DFT results

| formula | symmetry | functional | remark | result |
|---|---|---|---|---|
| cubic CCo<sub>3</sub>In | No. 221 | DFT-PBE | - | max. atomic moment 0.31 Bohr magnetons; spontaneous magnetization 0.00 T; unsigned degree of spin polarisation at E<sub>F</sub> 0.0 %; min(E<sub>non</sub>-FM) − E<sub>FM</sub> -3 meV per magnetic atom |
| rhombohedral CsFeO<sub>4</sub>Ti | No. 155 | r2SCAN+U | - | max. atomic moment 3.67 Bohr magnetons; spontaneous magnetization 0.00 T; min(E<sub>non</sub>-FM) − E<sub>FM</sub> -294 meV per magnetic atom |
| MnVO3 | R-3 | DFT-r2SCAN | - | max. atomic moment 3.91 Bohr magnetons; spontaneous magnetization 0.00 T |
| Ba2CrNbO6 | Fm-3m | DFT-PBE | - | max. atomic moment 2.27 Bohr magnetons; spontaneous magnetization 0.00 T; min(E<sub>non</sub>-FM) − E<sub>FM</sub> -54 meV per magnetic atom |
| tetragonal CrMnRbS<sub>2</sub> | No. 119 | DFT-r2SCAN | - | max. atomic moment 3.83 Bohr magnetons; spontaneous magnetization 0.00 T |
| monoclinic CrLa<sub>2</sub>O<sub>6</sub>Ru | No. 14 | DFT-r2SCAN | - | max. atomic moment 2.36 Bohr magnetons; spontaneous magnetization 0.00 T; min(E<sub>non</sub>-FM) − E<sub>FM</sub> -2.3 meV per magnetic atom |
| tetragonal Cl<sub>5</sub>Fe<sub>2</sub>Li | No. 141 | r2SCAN+U+rVV10 | - | max. atomic moment 3.61 Bohr magnetons; spontaneous magnetization 0.00 T; min(E<sub>non</sub>-FM) − E<sub>FM</sub> -6 meV per magnetic atom |
| monoclinic FeI<sub>6</sub>Nb | No. 5 | r2SCAN+U | the magnetic order is undecided | max. atomic moment 3.60 Bohr magnetons; spontaneous magnetization 0.11 T; min(E<sub>non</sub>-FM) − E<sub>FM</sub> -8 meV per magnetic atom |